crystal & space group & case & method & IP [eV] \\
\hline
Cd2ZnSeTe2(11-20) surface & P3m1 & 4.4 Å thick & HSE06@PBE & 5.96 \\